According to DFT (r2SCAN), rhombohedral SnPbSe₂ [#166] has a formation energy per atom of -0.5 eV/atom.
According to r2SCAN+D4, Hf2Bi [I4/mmm] has a volume of 23 A^3/atom.